Calculated properties

- ZrTaAg (space group P4/nmm): HISS density of states within about 0.2 eV of the Fermi level 0.718 states/eV per atom
- MgLuNi2P2 (space group P-3m1): HSEsol density of states within about 0.2 eV of the Fermi level 0.220 states/eV per atom
- LiYAuGa (space group F4̄3m): PBEsol density of states within about 0.2 eV of the Fermi level 0.513 states/eV per atom, shear modulus (Hill average) 11.21 GPa, Young's modulus (Hill average) 31.93 GPa, elastic constant C11 77.43 GPa, elastic constant C12 67.30 GPa, elastic constant C44 18.92 GPa
- Cu₂Ag₂Al (space group I4/mmm): LDA+SOC density of states within about 0.2 eV of the Fermi level 0.254 states/eV per atom
- Hf₂C (space group R3̄m): r2SCAN+D3(BJ)+SOC density of states within about 0.2 eV of the Fermi level 0.586 states/eV per atom, mean Fermi velocity 3.847 10⁵ m/s
- WV₂ (space group Fd3̄m), on the lattice of TaV2: PBEsol density of states within about 0.2 eV of the Fermi level 0.557 states/eV per atom
- TaTiSi₄ (space group Amm2), on the lattice of ZrTiSi4: PBEsol density of states within about 0.2 eV of the Fermi level 0.486 states/eV per atom, Drude plasma energy (mean over directions) 4.032 eV, resistivity times mean free path, ρλ (mean over directions) 13.68 10⁻¹⁶ Ω m²
- VNi (space group P2₁/m), -1.6% uniaxial strain along [010]: LDA density of states within about 0.2 eV of the Fermi level 1.237 states/eV per atom, mean Fermi velocity 2.494 10⁵ m/s, energy relative to the unstrained cell 2.858 meV/atom, uniaxial stress, positive in tension -5.296 GPa
- YCu (space group P6₃/mmc), on the lattice of YPt: r²SCAN density of states within about 0.2 eV of the Fermi level 1.099 states/eV per atom, mean Fermi velocity 3.229 10⁵ m/s, spin polarisation near the Fermi level 31.53 %, largest spin moment on one atom 0.129 μB
- W2Pt (space group I4/mcm), on the lattice of W2Co: LDA density of states within about 0.2 eV of the Fermi level 0.603 states/eV per atom
- RuCu7 (space group Fm-3m): PBEsol density of states within about 0.2 eV of the Fermi level 0.690 states/eV per atom, shear modulus (Hill average) 57.27 GPa, Young's modulus (Hill average) 155.8 GPa, elastic constant C11 221.6 GPa, elastic constant C12 167.3 GPa, elastic constant C44 93.95 GPa
- Al2Pd3Zn (space group P4/mmm): r²SCAN density of states within about 0.2 eV of the Fermi level 0.317 states/eV per atom
- SrPdAs (space group P6₃/mmc): HSE03+SOC density of states within about 0.2 eV of the Fermi level 0.568 states/eV per atom
- YPd₂Al₃ (space group P6/mmm): HSE06 density of states within about 0.2 eV of the Fermi level 0.369 states/eV per atom, shear modulus (Hill average) 71.61 GPa, Young's modulus (Hill average) 179.2 GPa, elastic constant C11 197.9 GPa, elastic constant C12 67.87 GPa, elastic constant C13 74.59 GPa
- TaCr₂SiC₄ (space group P3m1), at 4.5 GPa: r²SCAN density of states within about 0.2 eV of the Fermi level 0.280 states/eV per atom, spin polarisation near the Fermi level -5.37 %, largest spin moment on one atom 1.880 μB
- La₂Rh₄NiPdB₂ (space group I4/mmm), +3% uniaxial strain along [001], other dimensions held: r2SCAN+rVV10+SOC density of states within about 0.2 eV of the Fermi level 0.200 states/eV per atom, energy relative to the unstrained cell 11.07 meV/atom, uniaxial stress, positive in tension 7.506 GPa
- cobalt carbodiimide (CoCN₂) (space group P6₃/mmc), -3% biaxial strain in the (0001) plane: r2SCAN+rVV10 density of states within about 0.2 eV of the Fermi level 0.317 states/eV per atom, energy relative to the unstrained cell 13.93 meV/atom, mean in-plane stress, positive in tension -8.748 GPa
- Sr2IrCd (space group Cm), +0.75% biaxial strain in the (001) plane: HSE06 density of states within about 0.2 eV of the Fermi level 0.635 states/eV per atom, mean Fermi velocity 4.387 10⁵ m/s, energy relative to the unstrained cell 1.152 meV/atom, mean in-plane stress, positive in tension 0.757 GPa
- YV₂Ga₂ (space group I4/mmm): r2SCAN+SOC density of states within about 0.2 eV of the Fermi level 0.902 states/eV per atom
- TaNbSi₃C₅ (space group P3m1), at 3 GPa: PBEsol (remark: doubtful: the average over energy may be far from the value at the Fermi level itself, and can even change the other way) density of states within about 0.2 eV of the Fermi level 0.354 states/eV per atom
- Ti₂TaW₅ (space group C2/m): LDA density of states within about 0.2 eV of the Fermi level 0.957 states/eV per atom
- Zr₂AgCu (space group P4mm): r2SCAN+SOC density of states within about 0.2 eV of the Fermi level 0.556 states/eV per atom, mean Fermi velocity 4.927 10⁵ m/s
- FeS (space group P63/mmc): r²SCAN density of states within about 0.2 eV of the Fermi level 0.808 states/eV per atom
- PdCuIn₂ (space group Fm3̄m): HSE06 density of states within about 0.2 eV of the Fermi level 0.177 states/eV per atom, mean Fermi velocity 15.50 10⁵ m/s, shear modulus (Hill average) 26.74 GPa, Young's modulus (Hill average) 73.95 GPa, elastic constant C11 118.3 GPa, elastic constant C12 98.72 GPa